Computed values

Q: What does r2SCAN give for BaCu4Sn2 (R-3m)?
A: The formation enthalpy is -0.20 eV atom⁻¹.

Q: What does PBE give for AlB2-type VB₂?
A: The formation enthalpy is -0.74 eV atom⁻¹.
In the lab, it shows a formation enthalpy of -48.7 kcal/mol (298 K).

Task: estimate the PBE result for orthorhombic HfCs₂Te₃ (Ima2, #46).
Answer: formation enthalpy -1.02 eV atom⁻¹

Task: estimate the r2SCAN result for triclinic V₂Na₃O₅ (P1̄, #2).
Answer: formation enthalpy -2.29 eV atom⁻¹